Formula; Case; Functional; Remark; Result
the reaction Ru(C2H5)Cp(CO)2* → Ru(C2H5)Cp(CO)* + CO* on Ru(0001) precovered with 7.5 H per nm²; 1.59 nm² cell; RPBE//rev-vdW-DF2; the top lies below the separated reactants or products; "energy barrier for the surface reaction from the adsorbed initial state -0.02 eV; transition-state energy relative to the gas-phase reactant -0.06 eV; ΔΔE_TS (covered − clean, each vs. gas phase) 0.23 eV"
reaction Mo(CH2CHCH2)Cp(CO)2* → Mo(CH2CHCH)Cp(CO)2* + H* on Mo(110) precovered with 1.7 CH2CHCH2 per nm²; 1.75 nm² of surface per periodic cell; RPBE//rev-vdW-DF2; an adsorbed state may be short-lived; energy barrier for the surface reaction from the adsorbed initial state 0.48 eV